First-principles data

r2SCAN+rVV10 run on lone palladium adatom on suspended monolayer graphene with a subnanometre one-ring pore (six C atoms removed) whose 6 edge atoms are each capped by one fluorine atom (remark: this method missed its lab check) finished: binding energy (at its deepest site, against the free atom, positive if bound) = 1.83 eV, energy relative to the free atom (at the transition state for passing through) = 0.15 eV, energy relative to bulk Pd (at its deepest site) = 2.61 eV, energy relative to bulk Pd (at the transition state for passing through) = 4.59 eV, energy relative to an adatom on the pristine sheet (at its deepest site) = -0.31 eV, energy relative to an adatom on the pristine sheet (at the transition state for passing through) = 1.67 eV
ωB97M-V/SMD//B3LYP-D4 run on aqueous cleavage of the Ge-Si bond of Ge(OSiH3)3-SiH3 (a cluster model of SiGe under its native oxide) by HF, 3 more waters included explicitly, 1 mol dm⁻³ etchant, proceeds directly with no adduct (remark: this method missed its lab check; the change with temperature is unreliable; ωB97M-V's barriers for Ge and SiGe are far above those from measured etch rates) finished: Gibbs energy barrier at 80 °C (largest rise from the reactants or any minimum reached first) = 206.0 kJ/mol, log10 of the Eyring rate per bond in s⁻¹ (80 °C, 1 mol/L of etchant) = -17.6
LAK + Landauer transport run on interstitially B-doped (011) twin boundary of C54-TiSi2, coverage of 3.53 solute atoms per nm², with c the longest axis and a the shortest (remark: the same calculation in r2SCAN missed its lab check on pure metals' clean boundaries; may not be converged) finished: specific resistance added to the clean boundary's = 1.12 fΩ m², specific resistance = 1.94 fΩ m², mean electron reflection probability = 54.4 %, Landauer conductance per area = 0.2807 ×10¹⁵ S/m²
r2SCAN meta-GGA run on Si dangling bond (backed by two Si and one O) with added SH near the interface of HfO2 on Si(001), d = 0.5 Å into Si, interface 1: upper Si(001)/HfO2 (remark: one site in one model; shallow levels aren't counted; a lower structure may be missing; the passivant also bonds to other atoms) finished: stable charge across the gap of Si = 0.00 e
HSE06 hybrid DFT run on rhombohedral LaAlO3 (space group R-3c), H on O's site, with the pure elements as reservoirs (remark: not checked against measurements) finished: formation energy with Fermi level in mid gap = 3.81 eV, most stable charge with Fermi level in mid gap = 1 e, formation energy with Fermi level at valence band top (charge +1) = 1.10 eV
HSE06 hybrid DFT run on interstitial H near the interface of amorphous HfO2 on amorphous InGaZnO4, 1.9 Å into the amorphous InGaZnO4 from interface 1, bonded to 1 O at charge +1, bonded to 1 O at charge -1 (remark: one site in one model; the H stays a proton, with its electrons on the stack's own atoms; a charge may be bound only by the small cell) finished: net spin moment (charge state 0) = 1 μB, length of the H atom's shortest bond, to O (charge state 0) = 1.008 Å, intrinsic atomic orbital (IAO) charge of the H atom (charge state 0) = 0.36 e, largest Hirshfeld spin of one atom, on In (charge state 0) = 0.25 μB
rev-vdW-DF2 run on an adlayer of atomic N on Ni/Si-terminated NiSi(010) (axes b < a < c), 1.16 nm² cell (remark: the surface itself rearranges; the program warned about an electronic state) finished: work function (15.6 per nm²) = 5.74 eV, mean Bader charge per adsorbate (15.6 per nm²) = -1.82 e
PBE0-D3(BJ)//ωB97X-D3(BJ) run on gas-phase dissociation ZrCl3(OEt) → ZrCl3 + OEt (remark: not checked against measurements; a structure keeps a stray imaginary mode) finished: bond dissociation energy at 0 K = 4.83 eV
B2GP-PLYP-D3(BJ)//ωB97X-D3(BJ) run on the gas-phase dissociative electron attachment e⁻ + Ru(CO)(PF3) → Ru(CO)⁻ + PF3 (remark: not checked against measurements; a ground state's spin is unsure; spin-contaminated) finished: thermochemical threshold energy at 0 K = 0.93 eV
HSE06 on r2SCAN geometries run on amorphous InGaZnO4 (cooled at 270 K/ps), Ga atom (neighbours O at 1.82, 1.85, 1.86 and 1.91 Å; nearest metal In at 3.04 Å; 2.4 Å from the defect) at interstitial H (charge 0; as H on metal; nearest metals Zn at 1.7 Å, Ga at 2.4 Å, Zn at 2.5 Å, Ga at 2.8 Å and In at 3.0 Å) (remark: a learned potential made the glass; the structure isn't a minimum in HSE06; this method's Ga and In couplings were 30 to 70% too small in two measured radicals; the isotropic part lacks core polarization; this form is never the stable one in HSE06) finished: isotropic ⁶⁹Ga hyperfine coupling = -50.4 MHz, principal ⁶⁹Ga hyperfine value (smallest in size) = -48.2 MHz, principal ⁶⁹Ga hyperfine value (middle in size) = -51.1 MHz, principal ⁶⁹Ga hyperfine value (largest in size) = -51.9 MHz
LAK ΔSCF on r2SCAN geometries run on amorphous In-Ga-Zn-O (In:Ga:Zn = 1:3:2), O atom (neighbours Ga at 1.81 Å (which has 4 O), Ga at 1.82 Å (4 O); 3.42 Å from the defect) at an O vacancy holding one H (charge -1; as H on metal; the missing O was bonded to 1 In, 1 Ga and 1 Zn; nearest metals Zn at 1.5 Å, Ga at 1.6 Å, In at 2.4 Å, Ga at 3.1 Å and Zn at 3.3 Å) (remark: not checked against measurements; a learned potential made the glass; the structure isn't a minimum in HSE06; metals trap two of the electrons, and in HSE06 such forms are almost never as stable as charge +1; without the cell's charged background, about 0.2 eV higher per unit of positive charge) finished: core-level O 1s binding-energy shift (relative to its element's mean in the defect-free film) = -0.64 eV
HSE06 hybrid DFT run on zinc-blende GeSi, antimony–gallium defect pair (Sb_Si–Ga_Si), ordered alloy, lowest-energy configuration for each charge state (remark: not checked against measurements) finished: lowest principal value of the elastic dipole (positive if it expands the crystal) (charge 0) = 8.6 eV, middle principal value of the elastic dipole (positive if it expands the crystal) (charge 0) = 8.8 eV, highest principal value of the elastic dipole (positive if it expands the crystal) (charge 0) = 9.0 eV
rev-vdW-DF2 run on C/Nb(110), 1.6 carbon atoms per square nanometre, energetically most favourable site finished: vibrational frequency of C in the fixed host (lowest of three modes) = 302 cm⁻¹, vibrational frequency of C in the fixed host (middle of three modes) = 503 cm⁻¹, vibrational frequency of C in the fixed host (highest of three modes) = 743 cm⁻¹
HSE06 on r2SCAN geometries run on amorphous In-Zn oxide (In:Zn = 1:1), In atom (bonded to 5 O; 2.73 Å from the defect) at interstitial H (charge +1; as a hydroxyl; nearest metals Zn at 2.4 Å, In at 2.5 Å, Zn at 2.6 Å, In at 2.6 Å and In at 2.7 Å) (remark: such values missed their lab check, which had only other elements; a learned potential made the glass) finished: quadrupole coupling C_Q of ¹¹⁵In = 188 MHz
HISS run on O vacancy decorated with 2 H atoms near the amorphous HfO2/amorphous InGa3Zn2O8 interface, 5.8 Å from interface 1 on the amorphous HfO2 side (remark: one site in one model; a metastable level in HSE06; the passivant doesn't stay bonded at the defect; the same calculation in HSE06 missed its lab check) finished: transition level above valence band of amorphous InGa3Zn2O8 (+3/+2) = 1.99 eV
r2SCAN+rVV10 run on Na2Si2O5 in non-crystalline form, reaction Na-O + H2O → Na-OH + H-O of one molecule with one Na-O bond, attack at Na in 5-fold O coordination, breaking a typical 2.33 Å bond to O, which has 1 Si and 3 Na nearest neighbors and bond angles of 94°, 101° and 113° with that bond (remark: a learned potential made the glass; the attacked bond doesn't fully break) finished: computed gap of the cell at Γ (at the transition state) = 3.18 eV, computed gap of the cell at Γ (in the product) = 2.91 eV
ωB97M-V//ωB97X-D3(BJ) run on gas-phase dissociation TiCp(NH2) → Ti(NH2) + Cp (remark: not checked against measurements) finished: bond dissociation energy at 0 K = 4.39 eV
r2SCAN-D4/SMD//B3LYP-D4 run on the aqueous cleavage of the Si-N bond of Si(NHSiH3)2F-NHSiH3 (a cluster model of silicon nitride) by HF2⁻, 3 further explicit waters, etchant at 1 mol/L, associative path (remark: this method missed its lab check; the change with temperature is unreliable; ωB97M-V's Si-N barriers are far below those from measured etch rates) finished: log10 of the Eyring rate per bond in s⁻¹ (80 °C, 1 mol/L of etchant) = 6.7
HSE06 at r2SCAN's lattice run on diamond cubic Si (space group Fd-3m), In on Si's site next to interstitial Si, charge +1, C3v symmetry, atom: the defect's Si, with 1 In and 9 Si as neighbours finished: single-atom (Einstein) wavenumber (stiffest axis, with all other atoms held, 64-site cell, one k-point) = 315 cm-1
PBEsol on r2SCAN geometries run on Al3Sc (space group Pm-3m), vacancy-mediated molybdenum diffusion, substitutional on the Al site, paired with V_Al (remark: the same calculation in r2SCAN missed its lab check) finished: activation energy of diffusion at a fixed vacancy concentration = 1.82 eV
rev-vdW-DF2 run on BHF2 adsorbed on the Ir (211) facet (remark: this method missed its lab check; some starts fell apart, so it may be short-lived) finished: adsorption energy (negative if bound) = -0.22 eV, formation energy (against HF(g), BH3(g) and H2(g)) = -3.18 eV
RPBE//rev-vdW-DF2 run on Ti(CH3CH(CH2)CH3)I3* → TiI3* + CH3CH(CH2)CH3* on the Al-terminated Al3Ti(110) surface (remark: this method puts whole depositions too far uphill) finished: reaction energy (each species adsorbed separately) = -0.39 eV
r2SCAN+rVV10 run on individual Co atom on the (0001) surface of Ru (remark: this method missed its lab check on metal adatoms) finished: adsorption energy from the free atom (negative if bound) = -4.026 eV
r2SCAN meta-GGA run on C (space group Fd-3m), substitutional fluorine dopant (F_C), charge state +1 finished: distance from F to C (the nearest C) = 1.46 Å, stretching force constant between F and C (the nearest C) = 3.9 eV/Å², distance from F to C (the 2nd to 4th nearest C) = 1.95 Å, stretching force constant between F and C (the 2nd to 4th nearest C) = 2.4 eV/Å²
RPBE//rev-vdW-DF2 run on reaction Ti(CH3CH(CH3)O)4(NH2)* → Ti(CH3CH(CH3)O)4* + NH2* on N/Ti-terminated TiN(100) (remark: this method puts whole depositions too far uphill) finished: reaction energy (each species adsorbed separately) = 0.42 eV
transition-state theory on rev-vdW-DF2//r2SCAN+rVV10 run on amorphous WO3 with 4.1 OH/nm² (model of the native oxide on W), reaction O-H* + Hf(NMe2)4 → O-Hf(NMe2)3* + HNMe2 (Hf(NMe2)4 = tetrakis(dimethylamido)hafnium) at a full inhibitor layer of (dimethylamino)trimethylsilane (bound by SiMe3(NMe2) + H* → SiC3H9* + C2H7N; 2.7 per nm²), 1.46 nm² supercell, gas pressure 10 Pa (remark: not checked against measurements; a surface atom is drawn up, over an unknown barrier; from a constrained structure, not a true saddle; one patch of a glass that a learned potential made; the true top may be higher; with estimated vibrations) finished: log10 of the net rate per site in s⁻¹, ignoring competing reactions (150 °C) = -39.1, log10 of the net rate per site in s⁻¹, ignoring competing reactions (250 °C) = -32.7, log10 of the net rate per site in s⁻¹, ignoring competing reactions (350 °C) = -28.2
transition-state theory on r2SCAN+rVV10 run on clean (100) facet of Cu, tetrakis(ethylmethylamido)hafnium adsorbed, 1.01 nm² supercell, gas pressure 10 Pa (remark: crowded by its periodic images) finished: log10 of the equilibrium fractional coverage by the intact molecule, ignoring reactions (250 °C) = 0.0
HSE06 (relaxed in HSE06) run on Cl occupying the oxygen site in amorphous 2:3:1 In-Ga-Zn oxide, site: O, original neighbors: Ga 1.88 Å, Ga 2.02 Å, Zn 2.12 Å, In 2.22 Å, Fermi level: CBM, reference states: ½Cl2 and ½O2 (remark: a learned potential made the glass; not checked against measurements; one site in one model) finished: formation energy (charge +1) = 2.73 eV, formation energy (charge -1) = 3.80 eV
r2SCAN ΔSCF on r2SCAN+rVV10 geometries run on clean Ge(100)-p(2×2) surface with asymmetric dimers, Si atom (bonded to N and 3 C) of intact adsorbed SiMe3(NMe2), areal coverage of 0.78 per square nanometer (remark: not checked against measurements) finished: core-level Si 2p3/2 binding-energy shift (relative to Si bonded to N and 3 C in gaseous SiMe3(NMe2)) = 0.44 eV, initial-state part of the Si 2p3/2 shift (relative to Si bonded to N and 3 C in gaseous SiMe3(NMe2)) = 1.87 eV, final-state (screening) part of the Si 2p3/2 shift (relative to Si bonded to N and 3 C in gaseous SiMe3(NMe2)) = -1.43 eV
transition-state theory on rev-vdW-DF2//r2SCAN+rVV10 run on amorphous Al2O3 with 7.2 OH per nm², reaction [C8H17S]* + MoO2Cl2 → Cl* + [C8H17S]MoO2Cl at a full inhibitor layer of 1-octanethiol (bound by OctSH + OH* → C8H17S* + H2O; 4.5 per nm²), 1.11 nm² cell, gas at 10 Pa (remark: not checked against measurements; from a constrained structure, not a true saddle; one patch of a glass that a learned potential made; the slab has a lower form; the top may be a constrained point on the way into the layer; with estimated vibrations) finished: Arrhenius activation energy of the reaction from the adsorbed state (400 °C) = 0.38 eV, log10 of the rate constant of the reaction from the adsorbed state in s⁻¹ (400 °C) = 9.3, log10 of the reverse rate constant in s⁻¹ (400 °C) = 7.1, log10 of the reaction probability per collision (400 °C) = -5.8
HSE06 hybrid DFT run on α-O2Te (space group P41212), substitutional phosphorus on the tellurium site (P_Te) (remark: a charge may not be stable; the host's gap may be too narrow; not checked against measurements) finished: transition level above valence band (+1/0) = 2.28 eV, transition level below conduction band (+1/0) = 1.93 eV, transition level above valence band (0/-1) = 2.36 eV, transition level below conduction band (0/-1) = 1.85 eV
PW6B95-D3(BJ)//ωB97X-D3(BJ) run on post-reaction complex for the gas-phase ligand metathesis SiF4 + AlH3 → SiHF3 + AlH2F, singlet state (remark: not checked against measurements) finished: enthalpy at 298 K relative to the separated reactants = -85.4 kJ/mol